According to vdW-DF3-opt1, CsBaIrH6 in #216 (remark: doubtful: it includes the strain energy of another functional's geometry) has an energy of formation of -0.54 eV/atom.
According to DFT (r2SCAN), the neutral oxygen interstitial (O_{i}) in Ba3Ca3As2P4 in #189 (36-atom supercell, elemental reference states) has a defect formation energy of -3.44 eV.
At the PET-OMat-S (machine-learned potential) level, V3Se in #223 shows a volume of 13.2 Å³/atom.
At the hybrid DFT (HSE06) level, a substitutional gallium impurity at the germanium site (GaGe) in ZrCuGe in #139 (doped with 25% gallium) shows a density of states within about 0.4 eV of the Fermi level of 0.342 states/eV per atom.